Computed values

With DFT (PBEsol), we obtain for Ru substituting for Fe (next to 4 Fe, 2 Ni, 2 Pd and 4 Pt) in Fe3PtPdNi (space group Amm2) (1 in 18) a DOS near EF (about ±0.4 eV) of 0.791 states/eV per atom, a spin polarisation near the Fermi level of -31.57 %, a cell spin magnetic moment of 56.03 Bohr magnetons and a maximum spin magnetic moment on a single atom of 2.893 Bohr magnetons.
Calculations on boron replacing carbon (BC) in hexagonal ScTaCO (space group P-6m2) (substituted fraction x = 1/8) with DFT (PBEsol) yield a DOS near EF (about ±0.4 eV) of 0.232 states/eV per atom.
Calculations on orthorhombic TaMoCo3Ni3 (space group Amm2) with DFT (PBE) yield a DOS near EF (about ±0.4 eV) of 0.790 states/eV per atom.
Calculations on orthorhombic TaNi3 with DFT (r2SCAN) yield a DOS near EF (about ±0.4 eV) of 0.599 states/eV per atom.
Calculations on hcp Mg (space group P63/mmc) with DFT (LDA) yield a DOS near EF (about ±0.4 eV) of 0.394 states/eV per atom.
With DFT (r2SCAN), we obtain for lead replacing aluminum (Pb_Al) in 211 MAX phase vanadium aluminum carbide (substituted fraction x = 1/8) a DOS near EF (about ±0.4 eV) of 0.567 states/eV per atom.
Calculations on SrZrIn6 (space group P4/mmm) with rVV10 yield a DOS near EF (about ±0.4 eV) of 0.507 states/eV per atom.
Calculations on Ge substituting for Si (next to 2 Co and 2 Ni) in Co3NiSi8 (space group Cmmm) (12.5% Ge) with DFT (PBEsol) yield a DOS near EF (about ±0.4 eV) of 0.281 states/eV per atom.